According to r2SCAN, S2 Ta3 in I4/mmm has an electronic density of states near the Fermi level (within about 0.4 eV) of 0.469 states/eV per atom.
According to r2SCAN, Ga substituting for Si (site 1 of 4) in SnSi4Ge5 in R3m (1 in 16) has an electronic density of states near the Fermi level (within about 0.4 eV) of 0.085 states/eV per atom.
According to PBEsol, Hf(Nb) in cubic Laves phase NbCo2 (1 in 8) has an electronic density of states near the Fermi level (within about 0.4 eV) of 1.477 states/eV per atom, a spin polarisation in the vicinity of the Fermi level of -4.49 %, a total spin magnetic moment of the cell of 2.731 Bohr magnetons and a highest spin moment of any atom of 0.187 Bohr magnetons.
At the HSE06 level, Cu(Mg) in Mg3 Sr4 in Cmmm (1 in 12) shows an electronic density of states near the Fermi level (within about 0.4 eV) of 0.851 states/eV per atom.
At the r2SCAN level, O(N) (site 4 of 5) in ordered Ta0.2Nb0.8N in Cm (10% O) shows an electronic density of states near the Fermi level (within about 0.4 eV) of 0.148 states/eV per atom.
According to rev-vdW-DF2, As substituting for Se (site 2 of 3) in Pt5Se6Te4 in P-1 (1 in 12) has an electronic density of states near the Fermi level (within about 0.4 eV) of 0.345 states/eV per atom.
At the r2SCAN level, neutral Va(Ag) (site 2 of 4) in Ag5 Cu3 in P-4m2 (32-atom cell) shows an electronic density of states near the Fermi level (within about 0.4 eV) of 0.278 states/eV per atom.
At the r2SCAN+SOC level, Au(Ge) in Ge3 Ti5 in P6_3/mcm (1 in 12) shows an electronic density of states near the Fermi level (within about 0.4 eV) of 0.710 states/eV per atom.
According to r2SCAN, neutral Mn(Cr) in Cr2 Mn1 O8 Te1 in Cmmm (24-atom cell) (remark: not the ground state) has an electronic density of states near the Fermi level (within about 0.4 eV) of 0.195 states/eV per atom, a total spin magnetic moment of the cell of 19 Bohr magnetons and a highest spin moment of any atom of 3.103 Bohr magnetons.
According to r2SCAN+SOC, Nb4 Rh1 Ti4 in I4/mmm has an electronic density of states near the Fermi level (within about 0.4 eV) of 1.284 states/eV per atom.
At the BLYP level, Au2 Nb1 in P6/mmm shows an electronic density of states near the Fermi level (within about 0.4 eV) of 0.468 states/eV per atom.
According to r2SCAN+rVV10, α-NbPd3 has an electronic density of states near the Fermi level (within about 0.4 eV) of 0.469 states/eV per atom.
According to PBEsol, a neutral Sn vacancy in HfRhPdSn in F-43m (32-atom cell) has an electronic density of states near the Fermi level (within about 0.4 eV) of 0.572 states/eV per atom.
At the WC level, neutral Pd(Sb) in Pd1 Pt1 Sb2 in P-3m1 (36-atom cell) shows an electronic density of states near the Fermi level (within about 0.4 eV) of 0.506 states/eV per atom.
At the LDA level, Sn(Ga) (next to 4 N) in Al1 Ga2 N2 P1 in P3m1 (1 in 8) shows an electronic density of states near the Fermi level (within about 0.4 eV) of 0.150 states/eV per atom.
According to r2SCAN, Al2 Ni1 Rh1 in P4/mmm has an electronic density of states near the Fermi level (within about 0.4 eV) of 0.473 states/eV per atom.